Relaxed structures from a DFT study of atomic N adsorbed on Si-terminated tetragonal WSi2(112) precovered with 12.1 N per nm²

They can include metastable forms and reference structures, such as a clean host or a free molecule. Learned potentials proposed many of the starting structures, and made any amorphous part.

A slab (N16Si60W24), relaxed in rev-vdW-DF2 with the first 48 atoms held:
100
Lattice="12.8777 0 0 -3.2607 9.6582 0 0 0 22.5" pbc="T T F"
Si 3.079 3.092 6
Si 9.518 3.092 6
Si -0.154 6.311 6
Si 6.285 6.311 6
Si 3.051 9.531 6
Si 9.49 9.531 6
Si 5.51 2.3 6.67
Si 11.949 2.3 6.67
Si 2.276 5.519 6.67
Si 8.715 5.519 6.67
Si -0.957 8.739 6.67
Si 5.482 8.739 6.67
W 1.479 1.485 7.322
W 7.918 1.485 7.322
W 4.685 4.705 7.322
W 11.124 4.705 7.322
W 1.451 7.924 7.322
W 7.89 7.924 7.322
Si 3.887 0.671 7.973
Si 10.326 0.671 7.973
Si 0.654 3.89 7.973
Si 7.093 3.89 7.973
Si 3.86 7.109 7.973
Si 10.299 7.109 7.973
Si 3.085 3.098 8.643
Si 9.524 3.098 8.643
Si -0.148 6.317 8.643
Si 6.29 6.317 8.643
Si 3.057 9.537 8.643
Si 9.496 9.537 8.643
W 5.493 2.283 9.294
W 11.932 2.283 9.294
W 2.26 5.503 9.294
W 8.699 5.503 9.294
W -0.973 8.722 9.294
W 5.465 8.722 9.294
Si 1.462 1.468 9.946
Si 7.901 1.468 9.946
Si 4.668 4.688 9.946
Si 11.107 4.688 9.946
Si 1.435 7.907 9.946
Si 7.874 7.907 9.946
Si 3.893 0.676 10.616
Si 10.332 0.676 10.616
Si 0.66 3.896 10.616
Si 7.099 3.896 10.616
Si 3.866 7.115 10.616
Si 10.304 7.115 10.616
W 9.551 3.081 11.234
W 3.054 9.525 11.173
W 9.483 9.557 11.243
W 3.071 3.092 11.259
W -0.156 6.299 11.35
W 6.288 6.337 11.364
Si 2.278 5.498 11.865
Si -1.001 8.829 11.898
Si 5.513 2.202 12.04
Si 8.67 5.447 11.979
Si 5.368 8.726 11.98
Si 11.83 2.176 12.112
Si 1.533 7.962 12.334
Si 7.925 1.532 12.407
Si 8.104 7.832 12.49
Si 11.141 4.675 12.637
Si 4.631 4.859 12.594
Si 1.465 1.523 12.663
W -2.406 7.168 13.104
W 3.73 7.16 13.189
W 3.973 0.584 13.276
W 7.112 3.843 13.308
W 10.019 0.562 13.492
W 0.693 3.887 13.523
Si -0.082 6.878 13.936
N 5.16 4.118 14.073
N 7.478 8.207 14.136
N 2.03 0.925 14.192
N 10.537 5.377 14.155
Si 6.57 6.605 14.3
Si 3.918 2.994 14.438
Si 8.677 2.299 14.64
N -0.389 3.013 14.65
Si 2.471 5.589 14.648
Si 2.248 8.637 14.566
Si -1.28 8.951 14.612
N 2.473 3.859 14.67
N 0.749 5.626 14.706
Si 9.124 4.689 14.789
N 0.43 8.435 14.815
Si 4.85 8.91 14.791
N 7.632 5.459 14.976
N 5.127 7.216 14.998
N 7.088 2.525 15.132
Si 8.667 8.978 15.126
Si 11.056 2.311 15.157
N -2.729 8.257 15.17
Si 5.974 1.344 15.359
N 4.338 1.633 15.353
N 11.181 0.7 15.612
N 9.734 3.281 15.702
N 3.345 9.447 15.705

A slab (N16Si60W24), relaxed in rev-vdW-DF2 with the first 48 atoms held:
100
Lattice="12.8777 0 0 -3.2607 9.6582 0 0 0 22.5" pbc="T T F"
Si 3.079 3.092 6
Si 9.518 3.092 6
Si -0.154 6.311 6
Si 6.285 6.311 6
Si 3.051 9.531 6
Si 9.49 9.531 6
Si 5.51 2.3 6.67
Si 11.949 2.3 6.67
Si 2.276 5.519 6.67
Si 8.715 5.519 6.67
Si -0.957 8.739 6.67
Si 5.482 8.739 6.67
W 1.479 1.485 7.322
W 7.918 1.485 7.322
W 4.685 4.705 7.322
W 11.124 4.705 7.322
W 1.451 7.924 7.322
W 7.89 7.924 7.322
Si 3.887 0.671 7.973
Si 10.326 0.671 7.973
Si 0.654 3.89 7.973
Si 7.093 3.89 7.973
Si 3.86 7.109 7.973
Si 10.299 7.109 7.973
Si 3.085 3.098 8.643
Si 9.524 3.098 8.643
Si -0.148 6.317 8.643
Si 6.29 6.317 8.643
Si 3.057 9.537 8.643
Si 9.496 9.537 8.643
W 5.493 2.283 9.294
W 11.932 2.283 9.294
W 2.26 5.503 9.294
W 8.699 5.503 9.294
W -0.973 8.722 9.294
W 5.465 8.722 9.294
Si 1.462 1.468 9.946
Si 7.901 1.468 9.946
Si 4.668 4.688 9.946
Si 11.107 4.688 9.946
Si 1.435 7.907 9.946
Si 7.874 7.907 9.946
Si 3.893 0.676 10.616
Si 10.332 0.676 10.616
Si 0.66 3.896 10.616
Si 7.099 3.896 10.616
Si 3.866 7.115 10.616
Si 10.304 7.115 10.616
W 3.088 3.112 11.182
W 9.527 3.112 11.182
W -0.163 6.311 11.234
W 6.276 6.311 11.235
W 3.096 9.576 11.386
W 9.535 9.575 11.387
Si 5.462 2.351 11.877
Si 11.901 2.351 11.877
Si 2.224 5.484 12.031
Si 8.664 5.484 12.031
Si -0.907 8.674 11.956
Si 5.531 8.674 11.957
Si 1.752 1.508 12.456
Si 8.192 1.507 12.456
Si 4.705 4.766 12.48
Si 11.144 4.766 12.481
Si 1.345 7.757 12.951
Si 7.785 7.757 12.951
W 4.029 0.668 13.194
W 10.469 0.668 13.194
W 0.531 3.908 13.235
W 6.97 3.909 13.235
W 3.863 7.05 13.287
W 10.305 7.05 13.286
Si 0.191 0.394 13.971
Si 6.629 0.394 13.972
N 1.183 2.015 14.122
N 7.622 2.015 14.122
Si 5.236 2.855 14.608
Si 11.676 2.854 14.608
N 0.428 7.487 14.566
N 6.87 7.488 14.569
N -2.363 8.612 14.633
N 4.076 8.613 14.633
Si -0.059 5.809 14.746
Si 6.382 5.811 14.745
N 5.313 1.127 14.754
N 11.752 1.126 14.753
Si 2.69 1.993 14.936
Si 9.128 1.993 14.937
Si 3.195 5.067 14.914
Si 9.635 5.065 14.917
Si -0.68 8.753 14.886
Si 5.759 8.753 14.887
N 1.466 4.986 15.094
N 7.907 4.986 15.092
N 3.661 3.386 15.217
N 10.101 3.384 15.219
N -1.78 5.992 15.173
N 4.659 5.994 15.17
N 3.002 0.519 15.626
N 9.439 0.519 15.627

A slab (N16Si60W24), relaxed in rev-vdW-DF2 with the first 48 atoms held:
100
Lattice="12.8777 0 0 -3.2607 9.6582 0 0 0 22.5" pbc="T T F"
Si 3.079 3.092 6
Si 9.518 3.092 6
Si -0.154 6.311 6
Si 6.285 6.311 6
Si 3.051 9.531 6
Si 9.49 9.531 6
Si 5.51 2.3 6.67
Si 11.949 2.3 6.67
Si 2.276 5.519 6.67
Si 8.715 5.519 6.67
Si -0.957 8.739 6.67
Si 5.482 8.739 6.67
W 1.479 1.485 7.322
W 7.918 1.485 7.322
W 4.685 4.705 7.322
W 11.124 4.705 7.322
W 1.451 7.924 7.322
W 7.89 7.924 7.322
Si 3.887 0.671 7.973
Si 10.326 0.671 7.973
Si 0.654 3.89 7.973
Si 7.093 3.89 7.973
Si 3.86 7.109 7.973
Si 10.299 7.109 7.973
Si 3.085 3.098 8.643
Si 9.524 3.098 8.643
Si -0.148 6.317 8.643
Si 6.29 6.317 8.643
Si 3.057 9.537 8.643
Si 9.496 9.537 8.643
W 5.493 2.283 9.294
W 11.932 2.283 9.294
W 2.26 5.503 9.294
W 8.699 5.503 9.294
W -0.973 8.722 9.294
W 5.465 8.722 9.294
Si 1.462 1.468 9.946
Si 7.901 1.468 9.946
Si 4.668 4.688 9.946
Si 11.107 4.688 9.946
Si 1.435 7.907 9.946
Si 7.874 7.907 9.946
Si 3.893 0.676 10.616
Si 10.332 0.676 10.616
Si 0.66 3.896 10.616
Si 7.099 3.896 10.616
Si 3.866 7.115 10.616
Si 10.304 7.115 10.616
W 9.51 3.1 11.194
W -0.17 6.303 11.181
W 9.446 9.58 11.249
W 3.119 3.079 11.292
W 6.343 6.333 11.271
W 3.072 9.49 11.366
Si -1.059 8.855 11.833
Si 11.895 2.289 11.908
Si 5.445 8.718 11.928
Si 5.572 2.219 11.974
Si 2.175 5.494 11.953
Si 8.696 5.532 12.003
Si 11 4.934 12.42
Si 4.895 4.59 12.48
Si 7.96 1.535 12.561
Si 1.534 1.558 12.586
Si 8.023 7.979 12.683
Si 0.685 7.723 13.082
W 3.859 0.707 13.227
W 10.303 0.694 13.239
W 7.171 3.852 13.21
W 4.044 6.809 13.239
W 10.375 7.32 13.183
W 0.639 3.799 13.346
Si 6.422 6.501 13.903
Si 3.038 3.682 14.013
N -1.297 4.378 13.96
N 2.083 7.34 14.097
Si 2.938 8.927 14.07
Si 12.531 0.719 14.31
N -0.603 7.368 14.362
N 7.178 8.148 14.374
Si 11.042 2.815 14.548
Si -1.008 9.069 14.61
N 3.824 2.358 14.691
N 7.417 5.366 14.735
N -2.701 8.984 14.682
N 3.532 5.22 14.777
Si 1.963 5.836 14.93
N 4.298 8.218 14.889
Si 5.771 8.959 14.933
N 5.238 0.302 14.953
N -0.19 2.309 14.982
Si -0.986 5.792 15.017
Si 5.396 1.949 15.057
Si 8.41 2.132 15.066
Si 9.017 5.126 15.178
N 6.838 2.739 15.26
N 9.482 3.469 15.285
N 10.245 6.216 15.361
N 9.364 0.818 15.546
N 0.558 5.151 15.465

A slab (N16Si60W24), relaxed in rev-vdW-DF2 with the first 48 atoms held:
100
Lattice="12.8777 0 0 -3.2607 9.6582 0 0 0 22.5" pbc="T T F"
Si 3.079 3.092 6
Si 9.518 3.092 6
Si -0.154 6.311 6
Si 6.285 6.311 6
Si 3.051 9.531 6
Si 9.49 9.531 6
Si 5.51 2.3 6.67
Si 11.949 2.3 6.67
Si 2.276 5.519 6.67
Si 8.715 5.519 6.67
Si -0.957 8.739 6.67
Si 5.482 8.739 6.67
W 1.479 1.485 7.322
W 7.918 1.485 7.322
W 4.685 4.705 7.322
W 11.124 4.705 7.322
W 1.451 7.924 7.322
W 7.89 7.924 7.322
Si 3.887 0.671 7.973
Si 10.326 0.671 7.973
Si 0.654 3.89 7.973
Si 7.093 3.89 7.973
Si 3.86 7.109 7.973
Si 10.299 7.109 7.973
Si 3.085 3.098 8.643
Si 9.524 3.098 8.643
Si -0.148 6.317 8.643
Si 6.29 6.317 8.643
Si 3.057 9.537 8.643
Si 9.496 9.537 8.643
W 5.493 2.283 9.294
W 11.932 2.283 9.294
W 2.26 5.503 9.294
W 8.699 5.503 9.294
W -0.973 8.722 9.294
W 5.465 8.722 9.294
Si 1.462 1.468 9.946
Si 7.901 1.468 9.946
Si 4.668 4.688 9.946
Si 11.107 4.688 9.946
Si 1.435 7.907 9.946
Si 7.874 7.907 9.946
Si 3.893 0.676 10.616
Si 10.332 0.676 10.616
Si 0.66 3.896 10.616
Si 7.099 3.896 10.616
Si 3.866 7.115 10.616
Si 10.304 7.115 10.616
W 9.551 3.081 11.235
W 3.054 9.524 11.172
W 9.482 9.557 11.242
W 3.071 3.091 11.258
W -0.156 6.299 11.351
W 6.288 6.337 11.364
Si 2.278 5.498 11.865
Si -1.001 8.829 11.897
Si 5.512 2.203 12.042
Si 8.67 5.447 11.978
Si 5.368 8.726 11.979
Si 11.831 2.176 12.111
Si 1.533 7.963 12.335
Si 7.925 1.532 12.405
Si 8.104 7.831 12.49
Si 11.139 4.676 12.637
Si 4.631 4.858 12.594
Si 1.465 1.526 12.664
W -2.406 7.17 13.105
W 3.73 7.159 13.188
W 3.976 0.585 13.28
W 7.111 3.844 13.306
W 10.019 0.56 13.491
W 0.692 3.886 13.523
Si -0.083 6.878 13.937
N 5.159 4.119 14.075
N 7.478 8.207 14.136
N 2.031 0.924 14.19
N 10.535 5.377 14.155
Si 6.569 6.604 14.297
Si 3.918 2.996 14.445
Si 8.676 2.295 14.638
N -0.396 3.016 14.646
Si 2.469 5.59 14.649
Si 2.249 8.636 14.569
Si -1.279 8.95 14.613
N 2.471 3.86 14.671
N 0.748 5.626 14.706
Si 9.122 4.688 14.787
N 0.43 8.434 14.817
Si 4.85 8.91 14.794
N 7.63 5.458 14.974
N 5.126 7.216 14.994
N 7.084 2.517 15.119
Si 8.667 8.978 15.125
Si 11.053 2.309 15.157
N -2.729 8.258 15.169
Si 5.968 1.337 15.344
N 4.333 1.636 15.361
N 11.183 0.7 15.615
N 9.73 3.279 15.701
N 3.346 9.445 15.709

A slab (N15Si60W24), relaxed in rev-vdW-DF2 with the first 48 atoms held:
99
Lattice="12.8777 0 0 -3.2607 9.6582 0 0 0 22.5" pbc="T T F"
Si 3.079 3.092 6
Si 9.518 3.092 6
Si -0.154 6.311 6
Si 6.285 6.311 6
Si 3.051 9.531 6
Si 9.49 9.531 6
Si 5.51 2.3 6.67
Si 11.949 2.3 6.67
Si 2.276 5.519 6.67
Si 8.715 5.519 6.67
Si -0.957 8.739 6.67
Si 5.482 8.739 6.67
W 1.479 1.485 7.322
W 7.918 1.485 7.322
W 4.685 4.705 7.322
W 11.124 4.705 7.322
W 1.451 7.924 7.322
W 7.89 7.924 7.322
Si 3.887 0.671 7.973
Si 10.326 0.671 7.973
Si 0.654 3.89 7.973
Si 7.093 3.89 7.973
Si 3.86 7.109 7.973
Si 10.299 7.109 7.973
Si 3.085 3.098 8.643
Si 9.524 3.098 8.643
Si -0.148 6.317 8.643
Si 6.29 6.317 8.643
Si 3.057 9.537 8.643
Si 9.496 9.537 8.643
W 5.493 2.283 9.294
W 11.932 2.283 9.294
W 2.26 5.503 9.294
W 8.699 5.503 9.294
W -0.973 8.722 9.294
W 5.465 8.722 9.294
Si 1.462 1.468 9.946
Si 7.901 1.468 9.946
Si 4.668 4.688 9.946
Si 11.107 4.688 9.946
Si 1.435 7.907 9.946
Si 7.874 7.907 9.946
Si 3.893 0.676 10.616
Si 10.332 0.676 10.616
Si 0.66 3.896 10.616
Si 7.099 3.896 10.616
Si 3.866 7.115 10.616
Si 10.304 7.115 10.616
W 9.514 3.098 11.197
W -0.169 6.317 11.201
W 3.113 3.088 11.293
W 6.342 6.326 11.268
W 9.45 9.579 11.312
W 3.076 9.499 11.369
Si -1.052 8.84 11.824
Si 11.893 2.294 11.902
Si 2.176 5.519 11.946
Si 5.442 8.717 11.938
Si 5.564 2.221 11.963
Si 8.681 5.497 11.993
Si 11.032 4.896 12.393
Si 4.875 4.605 12.478
Si 7.973 1.523 12.567
Si 1.518 1.578 12.585
Si 8.029 7.928 12.679
Si 0.633 7.762 13.132
W 3.843 0.728 13.226
W 7.153 3.838 13.207
W 4.021 6.844 13.225
W 10.37 7.206 13.178
W 10.341 0.668 13.262
W 0.626 3.833 13.336
Si 6.381 6.495 13.889
Si 3.028 3.71 14.009
N -1.315 4.387 13.973
N 2.052 7.367 14.11
Si 2.915 8.95 14.081
Si -0.185 0.702 14.234
N -0.694 7.475 14.423
N 7.183 8.13 14.364
Si -1.262 9.188 14.427
Si 11.039 2.809 14.536
N 3.808 2.376 14.686
N 3.52 5.24 14.792
N 7.32 5.343 14.759
N -0.166 2.327 14.909
Si 1.956 5.864 14.928
N 4.279 8.25 14.902
Si 5.772 8.954 14.924
N 5.17 0.297 14.956
Si 8.401 2.122 15.048
Si -1.022 5.84 14.993
Si 5.362 1.94 15.093
Si 8.948 5.118 15.085
N 10.155 6.266 15.216
N 6.824 2.697 15.267
N 9.461 3.478 15.261
N 0.523 5.211 15.428
N 9.393 0.821 15.517
